DFT results

When the Cd–Sb pair (neutral atoms, isolated) (state: lowest found, energy reference: free atoms) is calculated with scalar-relativistic Hartree-Fock (remark: not checked against measurements), the interaction energy (2.4 Å apart) is 1.217 eV, the interaction energy (2.6 Å apart) is 0.523 eV and the interaction energy (2.8 Å apart) is 0.246 eV.

When the Ti–I pair (neutral atoms, isolated) (state: lowest found, energy reference: free atoms) is calculated with scalar-relativistic Hartree-Fock (remark: not checked against measurements), the interaction energy (0.6 Å apart) is 1083.6 eV, the interaction energy (0.7 Å apart) is 644.1 eV, the interaction energy (0.8 Å apart) is 411.5 eV, the interaction energy (0.9 Å apart) is 276.1 eV, the interaction energy (1 Å apart) is 188.5 eV and the interaction energy (1.1 Å apart) is 126.5 eV.

We ran scalar-relativistic Hartree-Fock on the O–Sr pair (neutral atoms, isolated) (state: lowest found, energy reference: free atoms) (remark: not checked against measurements) and found that its interaction energy (1 Å apart) is 45.50 eV, its interaction energy (1.1 Å apart) is 27.20 eV, its interaction energy (1.2 Å apart) is 16.36 eV, its interaction energy (1.3 Å apart) is 9.737 eV, its interaction energy (1.4 Å apart) is 5.531 eV and its interaction energy (1.5 Å apart) is 2.803 eV.

When the Rb–Hg pair (neutral atoms, isolated) (state: lowest found, energy reference: free atoms) is calculated with scalar-relativistic MP2 (remark: not checked against measurements), the interaction energy (1.8 Å apart) is 13.01 eV, the interaction energy (2 Å apart) is 7.169 eV, the interaction energy (2.2 Å apart) is 4.031 eV, the interaction energy (2.4 Å apart) is 2.234 eV, the interaction energy (2.6 Å apart) is 1.209 eV and the interaction energy (2.8 Å apart) is 0.625 eV.

When the P–Re pair (neutral atoms, isolated) (state: lowest found, energy reference: free atoms) is calculated with scalar-relativistic ωB97M-V (remark: not checked against measurements; lacks spin-orbit coupling, which matters here), the interaction energy (1.5 Å apart) is 9.032 eV, the interaction energy (1.6 Å apart) is 3.652 eV, the interaction energy (1.8 Å apart) is -1.607 eV and the interaction energy (2 Å apart) is -2.916 eV.

When the Ti–Pt pair (neutral atoms, isolated) (state: lowest found, energy reference: free atoms) is calculated with scalar-relativistic PBE0 (remark: not checked against measurements; lacks spin-orbit coupling, which matters here), the interaction energy (1.6 Å apart) is 2.644 eV, the interaction energy (1.8 Å apart) is -2.398 eV and the interaction energy (2 Å apart) is -3.961 eV.

When the Sc–Ga pair (neutral atoms, isolated) (state: lowest found, energy reference: free atoms) is calculated with scalar-relativistic MP2 (remark: not checked against measurements), the interaction energy (0.2 Å apart) is 11867.0 eV, the interaction energy (0.25 Å apart) is 7219.4 eV, the interaction energy (0.3 Å apart) is 4664.1 eV, the interaction energy (0.35 Å apart) is 3185.7 eV, the interaction energy (0.4 Å apart) is 2278.5 eV and the interaction energy (0.45 Å apart) is 1646.3 eV.

We ran scalar-relativistic Hartree-Fock on the Cr–Tc pair (neutral atoms, isolated) (state: lowest found, energy reference: free atoms) (remark: not checked against measurements) and found that its interaction energy (1.2 Å apart) is 39.88 eV, its interaction energy (1.3 Å apart) is 25.64 eV, its interaction energy (1.4 Å apart) is 17.09 eV, its interaction energy (1.5 Å apart) is 12.00 eV, its interaction energy (1.6 Å apart) is 8.793 eV and its interaction energy (1.8 Å apart) is 4.925 eV.

When the Ar–Cr pair (neutral atoms, isolated) (state: lowest found, energy reference: free atoms) is calculated with scalar-relativistic PBE0 (remark: not checked against measurements), the interaction energy (0.2 Å apart) is 8293.0 eV, the interaction energy (0.25 Å apart) is 5254.8 eV, the interaction energy (0.3 Å apart) is 3446.7 eV, the interaction energy (0.35 Å apart) is 2349.8 eV, the interaction energy (0.4 Å apart) is 1646.1 eV and the interaction energy (0.45 Å apart) is 1184.0 eV.

When the Y–Te pair (neutral atoms, isolated) (state: lowest found, energy reference: free atoms) is calculated with scalar-relativistic Hartree-Fock (remark: not checked against measurements), the interaction energy (0.35 Å apart) is 8085.5 eV, the interaction energy (0.4 Å apart) is 5556.9 eV, the interaction energy (0.45 Å apart) is 3965.7 eV, the interaction energy (0.5 Å apart) is 2936.5 eV, the interaction energy (0.6 Å apart) is 1711.7 eV and the interaction energy (0.7 Å apart) is 1020.7 eV.

We ran scalar-relativistic r²SCAN on the In–Te pair (neutral atoms, isolated) (state: lowest found, energy reference: free atoms) (remark: not checked against measurements) and found that its interaction energy (0.35 Å apart) is 9382.0 eV, its interaction energy (0.4 Å apart) is 6540.8 eV, its interaction energy (0.45 Å apart) is 4754.0 eV, its interaction energy (0.5 Å apart) is 3533.0 eV, its interaction energy (0.6 Å apart) is 2004.9 eV and its interaction energy (0.7 Å apart) is 1168.8 eV.

When the B–Te pair (neutral atoms, isolated) (state: lowest found, energy reference: free atoms) is calculated with scalar-relativistic Hartree-Fock (remark: not checked against measurements), the interaction energy (1 Å apart) is 55.76 eV, the interaction energy (1.1 Å apart) is 36.65 eV, the interaction energy (1.2 Å apart) is 23.29 eV, the interaction energy (1.3 Å apart) is 13.95 eV, the interaction energy (1.4 Å apart) is 7.556 eV and the interaction energy (1.5 Å apart) is 3.321 eV.

When the Re–Pb pair (neutral atoms, isolated) (state: lowest found, energy reference: free atoms) is calculated with scalar-relativistic LDA (remark: not checked against measurements; lacks spin-orbit coupling, which matters here), the interaction energy (2 Å apart) is 1.086 eV, the interaction energy (2.2 Å apart) is -2.164 eV and the interaction energy (2.4 Å apart) is -3.239 eV.

We ran scalar-relativistic ωB97M-V on the Se–Ba pair (neutral atoms, isolated) (state: lowest found, energy reference: free atoms) (remark: not checked against measurements) and found that its interaction energy (2.2 Å apart) is -1.665 eV and its interaction energy (2.4 Å apart) is -3.250 eV.

We ran scalar-relativistic CCSD(T) on the B–O pair (neutral atoms, isolated) (state: lowest found, energy reference: free atoms) (remark: not checked against measurements) and found that its interaction energy (0.6 Å apart) is 68.01 eV, its interaction energy (0.7 Å apart) is 31.14 eV, its interaction energy (0.8 Å apart) is 10.83 eV, its interaction energy (0.9 Å apart) is 0.060 eV and its interaction energy (1 Å apart) is -5.290 eV.

We ran scalar-relativistic MP2 on the Rb–Xe pair (neutral atoms, isolated) (state: lowest found, energy reference: free atoms) (remark: not checked against measurements) and found that its interaction energy (1.5 Å apart) is 52.47 eV, its interaction energy (1.6 Å apart) is 39.11 eV, its interaction energy (1.8 Å apart) is 21.93 eV, its interaction energy (2 Å apart) is 12.25 eV, its interaction energy (2.2 Å apart) is 6.772 eV and its interaction energy (2.4 Å apart) is 3.693 eV.

We ran scalar-relativistic LDA on the Li–Mn pair (neutral atoms, isolated) (state: lowest found, energy reference: free atoms) (remark: not checked against measurements) and found that its interaction energy (2.2 Å apart) is -0.666 eV and its interaction energy (2.4 Å apart) is -0.740 eV.

We ran scalar-relativistic r²SCAN on the P–Ag pair (neutral atoms, isolated) (state: lowest found, energy reference: free atoms) (remark: not checked against measurements) and found that its interaction energy (0.25 Å apart) is 7618.8 eV, its interaction energy (0.3 Å apart) is 5053.8 eV, its interaction energy (0.35 Å apart) is 3516.5 eV, its interaction energy (0.4 Å apart) is 2467.9 eV, its interaction energy (0.45 Å apart) is 1767.1 eV and its interaction energy (0.5 Å apart) is 1298.5 eV.

When an isolated pair of neutral Zn and I atoms (lowest electronic state found, relative to the separate atoms) is calculated with scalar-relativistic CCSD(T) (remark: not checked against measurements), the interaction energy (2.2 Å apart) is -0.787 eV and the interaction energy (2.4 Å apart) is -1.207 eV.

When an isolated pair of neutral Ca and Mo atoms (lowest electronic state found, relative to the separate atoms) is calculated with scalar-relativistic MP2 (remark: not checked against measurements), the interaction energy (0.8 Å apart) is 311.6 eV, the interaction energy (0.9 Å apart) is 189.4 eV, the interaction energy (1 Å apart) is 120.2 eV, the interaction energy (1.1 Å apart) is 77.08 eV, the interaction energy (1.2 Å apart) is 50.31 eV and the interaction energy (1.3 Å apart) is 32.45 eV.

We ran scalar-relativistic MP2 on the Al–Se pair (neutral atoms, isolated) (state: lowest found, energy reference: free atoms) (remark: not checked against measurements; the basis may hold a barely bound electron too tightly) and found that its interaction energy (0.6 Å apart) is 520.2 eV.

We ran scalar-relativistic LDA on the Ar–Ca pair (neutral atoms, isolated) (state: lowest found, energy reference: free atoms) (remark: not checked against measurements) and found that its interaction energy (1.8 Å apart) is 5.279 eV, its interaction energy (2 Å apart) is 2.431 eV, its interaction energy (2.2 Å apart) is 1.128 eV, its interaction energy (2.4 Å apart) is 0.554 eV, its interaction energy (2.6 Å apart) is 0.297 eV and its interaction energy (2.8 Å apart) is 0.167 eV.

When a system of two uncharged Se atoms in free space (state: lowest found, energy reference: free atoms) is calculated with scalar-relativistic CCSD(T) (remark: not checked against measurements), the interaction energy (1.3 Å apart) is 35.33 eV, the interaction energy (1.4 Å apart) is 21.39 eV, the interaction energy (1.5 Å apart) is 12.03 eV, the interaction energy (1.6 Å apart) is 5.842 eV, the interaction energy (1.8 Å apart) is -0.666 eV and the interaction energy (2 Å apart) is -2.952 eV.

We ran scalar-relativistic LDA on an isolated pair of neutral H and Hg atoms (lowest electronic state found, relative to the separate atoms) (remark: not checked against measurements) and found that its interaction energy (1.3 Å apart) is 0.942 eV, its interaction energy (1.4 Å apart) is 0.040 eV, its interaction energy (1.5 Å apart) is -0.462 eV and its interaction energy (1.6 Å apart) is -0.712 eV.